First-principles data

Within r2SCAN meta-GGA, VTiCN (space group P4/nmm) is found to have a formation energy from the elements of -1.23 eV/atom.
Within r2SCAN+rVV10, CdBaTe2 (space group I4/mcm) is found to have a formation energy from the elements of -1.29 eV/atom.